DFT results

With DFT-r2SCAN, we obtain for Nb transport along the symmetric Σ13 (431)[-111] tilt grain boundary in bcc Mo (remark: this method missed its lab check) an energy penalty for substitutional occupancy by Nb relative to its most stable state there of 0.00 eV, an energy of the Nb–vacancy complex on Mo sites above the most stable Nb configuration there of 1.67 eV and a Nb interstitial(cy) energy relative to the Nb ground-state configuration there of 2.29 eV.